DFT results

CsCl-type NiTi by PBEsol → density of states within about 0.2 eV of the Fermi level 1.357 states/eV per atom, mean Fermi velocity 3.474 10⁵ m/s
HfRhIn₅ (space group P4/mmm, No. 123) by TPSS → reflectance at 589 nm 54.86 %, refractive index at 589 nm 3.272, extinction coefficient at 589 nm 3.278, refractive index at 193 nm 0.744, extinction coefficient at 193 nm 2.370
PtCoNi₁₄ (space group Amm2, No. 38) by MACE-MPA-0 (machine-learned potential) → shear modulus (Hill average) 93.18 GPa, Young's modulus (Hill average) 244.2 GPa, Poisson's ratio (Hill average) 0.310, longitudinal speed of sound in a polycrystal 5.847 km/s, transverse speed of sound in a polycrystal 3.068 km/s, elastic Debye temperature 455.5 K
In₃Al₂P₄As (space group R3m, No. 160) by PBEsol → mean electron mass 0.09 m_e
Co5Cu3 (space group R-3m), +0.75% biaxial strain in the (0001) plane by EAM (force field) → volume 11 Å³/atom
IrPtPdSi3 (space group P4mm), at 20 GPa by r2SCAN → computed band gap 0.0 eV
VBSbO (space group P4/nmm) by r2SCAN → density 5.118 g/cm³, mean distance to the nearest neighbour 2.189 Å, lattice constant a 3.684 Å, lattice constant c 9.538 Å, mean distance from the Sb site to its 4 nearest neighbours 2.361 Å
Sr2SnH8 (space group C2/m), -2% biaxial strain in the (001) plane by PET-OMAD-S (machine-learned potential) → energy relative to the unstrained cell 2.178 meV/atom, mean in-plane stress, positive in tension -1.328 GPa